Computed values

RbKNb₂O₆ (P4/mmm, no. 123), uniaxially strained by -1.6% along [001] by r²SCAN => elastic strain energy 4.204 meV/atom, uniaxial stress (tension positive) -6.622 GPa
HfSnO₄ (Cmmm, no. 65), ε_biax = +3% in the (001) plane by PET-OMat-S (machine-learned potential) => elastic strain energy 20.71 meV/atom, ⟨σ∥⟩ (tension positive) 8.385 GPa
zinc metastannate (ZnSnO₃) (P2/c, no. 13), ε_biax = -1% in the (001) plane by r²SCAN => elastic strain energy 1.812 meV/atom, ⟨σ∥⟩ (tension positive) -2.645 GPa
ordered PbS₀.₅Se₀.₅ (C2/m, no. 12), ε_biax = +3% in the (001) plane by PET-MAD-S 1.6 (machine-learned potential) => elastic strain energy 13.65 meV/atom, ⟨σ∥⟩ (tension positive) 2.528 GPa
zinc telluride (ZnTe), ε_biax = -1% in the (001) plane by bond-order (force field) => elastic strain energy 1.207 meV/atom, ⟨σ∥⟩ (tension positive) -0.710 GPa
titanium dioxide-II, ε_biax = -0.5% in the (001) plane by PET-OMAD-S (machine-learned potential) => elastic strain energy 0.571 meV/atom, ⟨σ∥⟩ (tension positive) -1.794 GPa
SnSi2CGe2 (Imm2), +3.6% biaxial strain in the (100) plane by MACE-MPA-0 (machine-learned potential) => elastic strain energy 19.68 meV/atom, ⟨σ∥⟩ (tension positive) 4.285 GPa
SnSiGe₂O₈ (P2/m, no. 10), shear strain of +2.25% between the [001] and [010] directions by PET-MAD-S 1.6 (machine-learned potential) => elastic strain energy 2.233 meV/atom, σ_shear 3.313 GPa
Na₂BiSbO₆ (R3, no. 146), ε_biax = +0.5% in the (0001) plane by GGA-PBE => elastic strain energy 0.405 meV/atom, ⟨σ∥⟩ (tension positive) 1.135 GPa
aluminum antimonide (AlSb) (Cmcm, no. 63), uniaxially strained by +1.5% along [010] by PET-OMat-S (machine-learned potential) => elastic strain energy 0.964 meV/atom, uniaxial stress (tension positive) 0.795 GPa
BiSn (Fm3̄m, no. 225), uniaxially strained by +1% along [110] by RPBE => elastic strain energy 0.158 meV/atom, uniaxial stress (tension positive) 0.185 GPa
MoAg (Cmmm), +1.6% biaxial strain in the (001) plane by PET-OMat-S (machine-learned potential) => elastic strain energy 7.051 meV/atom, ⟨σ∥⟩ (tension positive) 4.161 GPa
HfTiO4 (C2/m), +2.4% biaxial strain in the (001) plane, other dimensions held by GGA-PBEsol (remark: doubtful) => elastic strain energy 17.62 meV/atom
CuPt-ordered In₀.₅Al₀.₅P, (0001) in-plane biaxial strain of -4.5%, no out-of-plane cell relaxation by TPSS => elastic strain energy 58.26 meV/atom, ⟨σ∥⟩ (tension positive) -9.529 GPa
wurtzite mercury telluride, ε_biax = -1.5% in the (112̄0) plane by PET-MAD-S 1.6+D3(BJ) (machine-learned potential) => elastic strain energy 2.572 meV/atom, ⟨σ∥⟩ (tension positive) -0.801 GPa
ordered Ga₁.₅Al₀.₅O₃ (Cm, no. 8), ε_biax = -0.5% in the (100) plane by GFN1-xTB (tight binding) => elastic strain energy 0.298 meV/atom, ⟨σ∥⟩ (tension positive) -0.865 GPa
Ag₄VO₄ (I4̄, no. 82), ε_biax = -0.5% in the (100) plane by GGA-PBE => elastic strain energy 0.198 meV/atom, ⟨σ∥⟩ (tension positive) -0.385 GPa
PdNiGe2 (Pmc21), -3% biaxial strain in the (001) plane by PET-MAD-S 1.6 (machine-learned potential) => elastic strain energy 12.43 meV/atom, ⟨σ∥⟩ (tension positive) -4.642 GPa
RbCaBr₂I (Pmma, no. 51), uniaxially strained by -2.4% along [001] by PET-OMat-S+D3(BJ) (machine-learned potential) => elastic strain energy 1.679 meV/atom, uniaxial stress (tension positive) -0.560 GPa
lanthanum dititanate pyrochlore, ε_biax = +2% in the (001) plane by r²SCAN => elastic strain energy 9.951 meV/atom, ⟨σ∥⟩ (tension positive) 6.053 GPa
WSSe, atomically thin sheet, +4% uniaxial strain along the shortest lattice vector by Stillinger-Weber (force field) => elastic strain energy 17.10 meV/atom, in-plane uniaxial stress (+ tensile, − compressive) 4.487 N/m
PdPb₂ (I4/mcm, no. 140), (001) in-plane biaxial strain of +4.5%, no out-of-plane cell relaxation by PET-OMat-S (machine-learned potential) => elastic strain energy 34.48 meV/atom, ⟨σ∥⟩ (tension positive) 4.445 GPa
ZrAgGe (I4/mmm), -0.5% uniaxial strain along [110] by PET-MAD-S 1.6 (machine-learned potential) => elastic strain energy 0.335 meV/atom, uniaxial stress (tension positive) -1.214 GPa
PdSeS (Pca2₁, no. 29), ε_biax = +2% in the (001) plane by rev-vdW-DF2 => elastic strain energy 6.266 meV/atom, ⟨σ∥⟩ (tension positive) 2.169 GPa